Y2ScBN4 (I-4m2) | r2SCAN (remark: doubtful: the gap is so narrow that the bands may be crossed or inverted) | calculated band gap: 0.05 eV
manganese cobalt indium nitride (MnCo2InN) (P4/mmm, #123), +1.6% uniaxial deformation along [001], cell otherwise fixed | HSE06 | calculated band gap: 0.00 eV